DFT results

| formula | system | functional | remark | mean BEC of Si [e] | mean BEC of Hf [e] | mean BEC of Ti [e] | mean BEC of O [e] |
|---|---|---|---|---|---|---|---|
| tetragonal HfO2:Si,Ti (P42/nmc, 6.25% Si and 6.25% Ti relative to all cations) | zero stress, one Hf28Si2Ti2O64 special quasirandom structure (SQS) | r2SCAN+rVV10 | the tetragonal cell is distorted, and is tetragonal only on average; the cell is held, and may deform if free | 3.90 | 5.26 | 5.27 | -2.59 |